DFT results

| crystal | system | theory | remark | result |
|---|---|---|---|---|
| freestanding (100)-oriented tetragonal Hf0.5Zr0.5O2 (P42/nmc) thin film with a thickness of 6 cation layers | indexing cell: 3.6 × 3.6 × 5.2 Å, cation order: alternating Hf/Zr planes, adsorbates: none | r²SCAN+rVV10 | not checked against measurements; the film left that phase as it relaxed, and what it became depends on the search | average nearest-neighbour bond length in cation plane 1 counted inwards from the surface (mean of upper and lower faces) 2.107 angstrom; average nearest-neighbour bond length in cation plane 2 counted inwards from the surface (mean of upper and lower faces) 2.132 angstrom; average nearest-neighbour bond length in cation plane 3 counted inwards from the surface (mean of upper and lower faces) 2.118 angstrom |
| free-standing HfO2 slab (parent phase: polar orthorhombic Pca21, orientation: (101), cation layers: 8) | polarization along c, fluorine substituted for oxygen 2:1 on both surfaces, 1 O replaced per surface per 36 Å² cell | r²SCAN+rVV10 | not checked against measurements; it may have no barrier to the lower form; only metastable | mean metal–ligand bond distance ⟨d⟩ in metal layer 1 numbered from the positive polar face 2.066 angstrom; mean metal–ligand bond distance ⟨d⟩ in metal layer 2 numbered from the positive polar face 2.108 angstrom; mean metal–ligand bond distance ⟨d⟩ in metal layer 3 numbered from the positive polar face 2.124 angstrom; mean metal–ligand bond distance ⟨d⟩ in metal layer 4 numbered from the positive polar face 2.118 angstrom; mean metal–ligand bond distance ⟨d⟩ in metal layer 5 numbered from the positive polar face 2.116 angstrom; mean metal–ligand bond distance ⟨d⟩ in metal layer 6 numbered from the positive polar face 2.122 angstrom |
| free-standing ZrO2 slab (parent phase: polar orthorhombic Pca21, orientation: (111), cation layers: 10) | polarization along c, 1 F⁻ adsorbed on the positive surface and 1 O replaced by F on the negative surface per 46 Å² cell | r²SCAN+rVV10 | not checked against measurements | mean metal–ligand bond distance ⟨d⟩ in metal layer 1 numbered from the positive polar face 2.139 angstrom; mean metal–ligand bond distance ⟨d⟩ in metal layer 2 numbered from the positive polar face 2.148 angstrom; mean metal–ligand bond distance ⟨d⟩ in metal layer 3 numbered from the positive polar face 2.149 angstrom; mean metal–ligand bond distance ⟨d⟩ in metal layer 4 numbered from the positive polar face 2.148 angstrom; mean metal–ligand bond distance ⟨d⟩ in metal layer 5 numbered from the positive polar face 2.148 angstrom; mean metal–ligand bond distance ⟨d⟩ in metal layer 6 numbered from the positive polar face 2.148 angstrom |
| a free-standing (112) film of 6 cation layers cut from anatase (I41/amd) TiO2 | with 4 H2O taken up on each face per 29 Å² cell | r²SCAN+rVV10 | not checked against measurements | average nearest-neighbour bond length in cation plane 1 counted inwards from the surface (mean of upper and lower faces) 1.938 angstrom; average nearest-neighbour bond length in cation plane 2 counted inwards from the surface (mean of upper and lower faces) 1.944 angstrom; average nearest-neighbour bond length in cation plane 3 counted inwards from the surface (mean of upper and lower faces) 1.946 angstrom |
| unsupported w-ZnO(11-20) film (P6_3mc, 10 cation layers) | HF adsorbed on both faces, 1 per 29 Å² on each | r²SCAN+rVV10 | not checked against measurements | average nearest-neighbour bond length in cation plane 1 counted inwards from the surface (mean of upper and lower faces) 1.924 angstrom; average nearest-neighbour bond length in cation plane 2 counted inwards from the surface (mean of upper and lower faces) 1.969 angstrom; average nearest-neighbour bond length in cation plane 3 counted inwards from the surface (mean of upper and lower faces) 1.970 angstrom; average nearest-neighbour bond length in cation plane 4 counted inwards from the surface (mean of upper and lower faces) 1.970 angstrom; average nearest-neighbour bond length in cation plane 5 counted inwards from the surface (mean of upper and lower faces) 1.969 angstrom |